r2SCAN ΔSCF on r2SCAN+rVV10 geometries gives a surface Hf atom (bonded to 3 O and 5 F, and to N of the adsorbate; 1.6 Å below the adsorbate-free surface's top heavy atom) beside intact adsorbed Hf(NMe2)4 on fluorinated monoclinic HfO<sub>2</sub>(-111) surface (18.3 F/nm²) (surface concentration Γ = 0.76 nm⁻²) (remark: its lab check passed, but had no case like this; the surface is metastable, as it has a lower form; a bond of the surface opens; less sure for a transition metal in a compound) a Hf 4f7/2 BE shift from the substrate signal of 1.30 eV, a Hf 4f7/2 CLS in the initial-state approximation, relative to the substrate peak of 1.36 eV and a core-hole screening contribution to the Hf 4f7/2 BE shift relative to the substrate signal of -0.06 eV.